Sc5Si2Te (space group Fmmm, orthorhombic), I at the Te position (I(Te)), substituted fraction x = 1/4 | r2SCAN | DOS near EF (about ±0.4 eV): 1.132 states/eV per atom
MgCe2Cu2 (space group P4/mbm, tetragonal) | HSE06 | DOS near EF (about ±0.4 eV): 0.696 states/eV per atom | spin polarization around the Fermi energy: 4.61 % | maximum atom-resolved spin moment: 1.050 Bohr magnetons
HfFe5 (space group F-43m) | HSE12s | DOS near EF (about ±0.4 eV): 0.626 states/eV per atom | spin polarization around the Fermi energy: -44.33 % | maximum atom-resolved spin moment: 3.339 Bohr magnetons
LaPdAuAg (space group R3m, rhombohedral) | r²SCAN+SOC | DOS near EF (about ±0.4 eV): 0.396 states/eV per atom